Simulation summary

low-density non-crystalline InGaZnO4 (mass density 5.24 g/cm³), Ga atom (bonded to 5 O; to 4 O without the defect; 2.54 Å from the defect) at interstitial H (charge -1; as a hydroxyl; nearest metals Ga at 2.5 Å, In at 2.6 Å, In at 2.9 Å, Ga at 2.9 Å and In at 3.0 Å) by LAK on r2SCAN geometries (remark: such values missed their lab check; a learned potential made the glass; metals trap two of the electrons, and in HSE06 such forms are almost never as stable as charge +1; includes a lasting rearrangement of the glass; the sign means little, as η is near 1) -> nuclear quadrupole coupling constant C_Q of ⁷¹Ga 20.1 MHz
the intermediate in the aqueous cleavage of the B-O bond of B(OH)2-OSi(OH)3 (a cluster model of borosilicate glass) by NH2O⁻, 3 further explicit waters, etchant at 1 mol/L, associative path; at this point: adduct by ωB97M-V/SMD//B3LYP-D4 -> Wiberg index of the scissile B–O bond to the leaving group 0.75, IAO partial charge of the central B 0.87 e, leaving-oxygen IAO charge -0.90 e